Calculated properties

BaPt<sub>2</sub>Al<sub>2</sub> in I4/mmm / r2SCAN meta-GGA / lattice constant a 4.241 Å / lattice constant c 12.04 Å
Cs<sub>2</sub>SrCdAs<sub>2</sub> in P-4m2 / r2SCAN meta-GGA / lattice constant a 5.016 Å / lattice constant c 8.567 Å
La<sub>2</sub>CuSbS<sub>5</sub> in Ima2, point defect Bi<sub>Sb</sub>, sublattice concentration 1/4 / r2SCAN meta-GGA / lattice constant a 13.32 Å / lattice constant b 7.617 Å / lattice constant c 7.716 Å / mean distance from the doped site to its 4 nearest neighbours 2.687 Å / change in volume per atom 0.358 %
Ti5Ir3 in P4/mmm / r2SCAN meta-GGA / lattice constant a 3.070 Å / lattice constant c 12.85 Å